Computed values

Compound  Symmetry  System  Theory  Remark  Result
orthorhombic LuRuGe  Pnma, no. 62  r2SCAN structure, axes b < a < c  LAK + Boltzmann transport with a constant mean free path  the same calculation in r2SCAN missed its lab check; so anisotropic that a polycrystal's value can lie far from the mean  295 K ordinary Hall coeff. (low field, B along a, − for electrons, + for holes) 3.67 ×10⁻¹⁰ m³/C; ordinary low-field Hall coefficient R_H for B ∥ b at 295 K (negative for electrons) 6.12 ×10⁻¹⁰ m³/C; low-field ordinary Hall coeff. (295 K, B ∥ c, n-type negative) 4.91 ×10⁻¹⁰ m³/C; 295 K ordinary Hall coeff. (low field, avg. over directions, − for electrons, + for holes) 4.90 ×10⁻¹⁰ m³/C
zinc-blende SiGe  F-43m, no. 216  H–O defect pair (H_i–O_i), an ordered alloy, charge 0, spin 1/2, about Cs symmetry, nucleus: Si with 1 H at 1.52 Å, 1 O at 1.63 Å and 2 Ge at 2.35 Å, 3.13 Å from the atom with the most spin  HSE  this charge is never the stable one; rough, as it's sensitive to the k-mesh; the isotropic part lacks core polarization  ²⁹Si isotropic hyperfine coupling constant -11.4 MHz; ²⁹Si anisotropic HFCC A_aniso (A∥ = A_iso + 2A_aniso) -2.04 MHz